1. Ni3Bi2Se2 [C2/m], Al substituting for Ni (site 1 of 3), 1 in 12: AM05 (remark: doubtful: it includes the strain energy of another functional's geometry) substitution energy 0.57 eV
2. Hg7Se3Te4 [Cm], substitutional Ga impurity at the Hg site (Ga(Hg)) (site 6 of 7), site fraction 1/21: mBEEF (remark: doubtful: it includes the strain energy of another functional's geometry) substitution energy -0.22 eV
3. Mo4Ni3 [Cmmm], substitutional Cr impurity at the Mo site (Cr(Mo)) (15-fold site), site fraction 1/16: HSE06 (remark: doubtful) substitution energy -1.74 eV
4. gamma-SrRh2As2, substitutional Sn impurity at the As site (Sn(As)), site fraction 1/10: r2SCAN substitution energy 0.63 eV
5. ScZnGaO4 [Imma], substitutional Mg impurity at the Ga site (Mg(Ga)), site fraction 1/4: r2SCAN+rVV10 substitution energy 0.49 eV
6. BaCdOSe [P63mc], substitutional Al impurity at the Cd site (Al(Cd)), site fraction 1/8: HSE06 substitution energy -0.65 eV
7. Zr3N4 [R-3m], substitutional O impurity at the N site (O(N)) (3-fold site), site fraction 1/28: r2SCAN substitution energy -1.89 eV
8. Ta3Mo8 [C2/m], substitutional Hf impurity at the Ta site (Hf(Ta)) (site 2 of 2), site fraction 1/9: PBEsol substitution energy 0.20 eV
9. Pt2Si [P31m], substitutional Mg impurity at the Si site (Mg(Si)) (site 1 of 2), site fraction 1/9: MS-B86bl substitution energy 1.27 eV
10. In5PAs3Sb [C2], substitutional Si impurity at the As site (Si(As)) (site 2 of 3), site fraction 1/9: r2SCAN+SOC (remark: doubtful: it includes the strain energy of another functional's geometry) substitution energy 1.73 eV
11. cubic ScF3, substitutional Cl impurity at the F site (Cl(F)), site fraction 1/24: PBEsol substitution energy 2.90 eV
12. ScInAl2N4 [Pmm2], Zn substituting for Al (site 1 of 2), 1 in 8: HSE06 (remark: doubtful: it includes the strain energy of another functional's geometry) substitution energy 4.39 eV